Crystal; Symmetry; System; Theory; Result
germanium monoxide (GeO); No. 198; -; PBEsol on HSE06 bands + SOC; electron mobility at 300 K (mean over directions) 24.22 cm²/(V s)
ordered Ga0.5Al0.5As0.5Sb0.5; No. 156; (0001) biaxial strain, ε = -1.2%; PBEsol on HSE06 bands + SOC; "electron mobility at 300 K (mean over directions) 1067 cm²/(V s); electron mobility at 300 K (in the strained plane, on average) 1119 cm²/(V s); electron mobility at 300 K (normal to the strained plane) 961.9 cm²/(V s); hole mobility at 300 K (mean over directions) 1386 cm²/(V s); hole mobility at 300 K (in the strained plane, on average) 1930 cm²/(V s); hole mobility at 300 K (normal to the strained plane) 298.9 cm²/(V s)"